First-principles data

[r2SCAN+SOC] merenskyite (PdTe2), under +0.75% shear between [0001] and [1-100] (remark: doubtful): Fermi-surface average of vF = 5.919 10⁵ m/s
[DFT (PBEsol)] hcp Mg, +2% biaxial strain parallel to (0001): Fermi-surface average of vF = 10.18 10⁵ m/s
[DFT (PBEsol)] tetragonal intermetallic Hf2NiRh (P4/mmm, No. 123) (remark: doubtful): Fermi-surface average of vF = 4.181 10⁵ m/s
[r2SCAN meta-GGA] hexagonal intermetallic ErV2 (P6/mmm, No. 191): Fermi-surface average of vF = 2.770 10⁵ m/s, spin polarisation near the Fermi level = -7.91 %, highest spin magnetic moment among all atomic sites = 2.827 μ_B